Computed values

Calculations on ReAc2O6 (P21/c, No. 14) with r²SCAN yield a ΔEf of -2.9 eV per atom.
Calculations on PuLi2Rb2Se4 (C2/m, No. 12) with r2SCAN+rVV10 yield a mean atomic volume of 27 Å³/atom.
Calculations on ThZnN2 (R-3m, No. 166) with r2SCAN shifted to the HSE06 gap yield a refractive index perpendicular to the c axis at 589 nm of 2.49 and a refractive index along the c axis at 589 nm of 2.63.
With r2SCAN+U, we obtain for TlCdMoF6 (P-31c) a VB effective density of states at 300 K of 1.4e+20 cm⁻³, an E(VB) − E(VB−1) in the spin channel of the valence-band maximum of 0.03 eV and an absolute energy difference between the majority- and minority-spin VBMs of 1.43 eV.